Computed values

Calculations on TiHfS4 in Pc with DFT (PBEsol) (remark: doubtful) yield an electron band mass of 1.23 m_e. Calculations on a sheet of rhombohedral GeSe (2 ML) with DFT-LDA yield an electron band mass of 0.32 m_e. Calculations on Ca6AsNSb2 in Fm-3m with DFT (PBE) yield an electron band mass of 0.24 m_e. With DFT (PBE), we obtain for MgSnGeO5 in Amm2 an electron band mass of 0.27 m_e.